Simulation summary

r2SCAN gives a Ga atom (bonded to 4 O and 1 H; to 4 O without the defect; 1.97 Å from the defect) at an O vacancy holding one H (charge -1; as H on metal; the missing O was bonded to 3 Ga; nearest metals Ga at 2.0 Å, Ga at 2.0 Å, Ga at 2.6 Å, Ga at 2.7 Å and Ga at 3.0 Å) in amorphous Ga2O3 (remark: not checked against measurements; a learned potential made the glass; metals trap two of the electrons; without the cell's charged background, about 0.2 eV higher per unit of positive charge; with the core hole its sign may differ) an initial-state Ga 1s binding-energy shift (relative to its element's mean in the defect-free film) of -0.06 eV and an initial-state Ga 1s binding-energy shift (relative to the same atom without the defect) of -0.11 eV.